Calculated properties

At the PBEsol on HSE06 geometries level, a bismuth dopant on a hafnium site (BiHf) in hafnon (HfSiO₄) (charge 0, spin 1/2, about D2d symmetry, nucleus: Hf with 8 O at 2.09 to 2.26 Å, 6.6 Å from the atom with the most spin, mean of 4 alike) (remark: the isotropic part lacks core polarization) shows an isotropic component of the ¹⁷⁷Hf hyperfine tensor of 5.15 MHz and a ¹⁷⁷Hf anisotropic hyperfine parameter b (A∥ = a + 2b) of 0.46 MHz.
At the r²SCAN+rVV10 level, a 6-atom Au cluster on bare rutile TiO2(110) (lowest heaped or upright form) (remark: depends on the slab's thickness) shows a r_min(Au-Au) within the cluster of 2.59 Å, a shortest distance to a surface O atom of 2.42 Å, a net atomic charge summed over the cluster, Bader method of 0.13 e, a cluster net spin magnetic moment from Hirshfeld analysis of 0.0 μ_B and a metal–support adhesion energy of the whole cluster, with the free cluster held in its adsorbed shape (positive if bound) of 2.64 eV.
According to G0W0@ωB97X-D3(BJ)//ωB97X-D3(BJ), gaseous ZnEt2(AsH3) (name: (arsine)diethylzinc) (remark: not checked against measurements) has a binding energy of occupied level 14 counted down from the HOMO, degenerate levels counted once of 19.6 eV, a binding energy of occupied level 15 counted down from the HOMO, degenerate levels counted once of 21.0 eV and a binding energy of occupied level 16 counted down from the HOMO, degenerate levels counted once of 23.4 eV.
According to rev-vdW-DF2, Zr(CH3)2Cp2 adsorbed on Si-terminated ZrSi2(021) (axes c < a < b) (remark: this method missed its lab check on binding energies) has a harmonic Gibbs free energy of adsorption at 10 Pa and 200 °C of 0.23 eV, a harmonic Gibbs free energy of adsorption at 10 Pa and 300 °C of 0.53 eV and a harmonic Gibbs free energy of adsorption at 10 Pa and 400 °C of 0.82 eV.
At the r²SCAN on r²SCAN+rVV10 geometries level, HfS₂ (P-3m1) with 1.04% N substitution for S (3.1×10²⁰ cm⁻³) (bulk layered crystal, periodic array of neutral dopants, at the undoped r2SCAN+rVV10 lattice, no spin-orbit coupling) (remark: the same calculation in HSE06 missed its lab check) shows a hole optical effective mass of 0.836 m0 and an unscreened free-carrier plasma energy of 0.716 eV.
At the PBEsol on r²SCAN+rVV10 geometries level, a free-standing (001) film of 6 cation layers cut from antipolar orthorhombic (Pbca) Hf0.5Zr0.5O2 (indexed on a 10.0 × 5.2 × 5.1 Å cell, Hf and Zr in alternate planes, with 2 HF taken up on each face per 53 Å² cell) (remark: not checked against measurements) shows a surface energy σ (mean of both faces, relative to the crystal and free HF at 0 K) of 0.15 J/m², an E − E_ref (ref.: bulk monoclinic P21/c with isolated HF at 0 K) of 83.2 meV per cation and an energy of the uncleaved crystal above the bulk monoclinic phase (space group P21/c) of 41.1 meV per cation.
At the DFT-PBEsol level, a single Fe adatom on bare InP(110) (remark: the same calculation in r2SCAN+rVV10 missed its lab check on barriers; the adatom is metastable, as it's lower once it enters or rearranges the surface; it may sink or react before it hops; it lies within the top layers, so is no ordinary adatom; assumes that the spin changes freely along the path; functionals disagree on its spin) shows a minimum activation energy for surface diffusion by hopping of 0.577 eV and a second-lowest directional hopping barrier for surface diffusion of 1.587 eV.
At the RPBE on rescaled rev-vdW-DF2 geometries level, Sb in place of one Mo atom 4.6 Å below the Si-terminated hexagonal MoSi2(10-11) surface (remark: the same calculation in rev-vdW-DF2 missed its lab check on pure metals) shows a reaction energy of Sb-for-Mo substitution by SbH₃ gas, with 3/2 H₂(g) and solid Mo as by-products of 4.79 eV.
According to DFT-r2SCAN, a hafnium–sulfur defect pair (HfSi–SO) in quartz (SiO₂) in P3₂21, #154 (charge 0, atom: O with 1 Si at 1.60 Å and 1 Hf at 1.92 Å, 1.9 Å from the defect) has a ground-state q_Bader(O) of -1.43 e and an O Bader charge variation ΔQ with respect to the perfect lattice of 0.19 e.
At the DFT-HSE06 level, a cobalt dopant on a hafnium site (CoHf) in baddeleyite-type HfO₂ (charge -2, 3 unpaired electrons) shows a 7th shortest Co–O interatomic distance of 2.43 Å and a spring constant along the line from cobalt to the 7th closest oxygen atom of -1.4 eV/Å².
According to LAK on r²SCAN geometries, an O atom (bonded to 1 Ga and 3 Zn; 3.87 Å from the defect) at an O vacancy (charge 0; the missing O was bonded to 1 Ga and 3 Zn; nearest metals Ga at 1.4 Å, Zn at 1.6 Å, Zn at 2.2 Å, Zn at 2.3 Å and Zn at 3.2 Å) in non-crystalline Ga-Zn oxide of metal composition Ga:Zn = 1:2 (remark: such values missed their lab check; a learned potential made the glass) has a ¹⁷O quadrupole coupling C_Q (eQV_zz/h) of 3.00 MHz.
At the optB86b-vdW on r²SCAN geometries level, Y migration by the vacancy mechanism in Ru2Al3 in I4/mmm (on Al's site, paired with a vacancy of Al) (remark: not checked against measurements) shows a vacancy–solute binding energy, positive for attraction of 0.31 eV.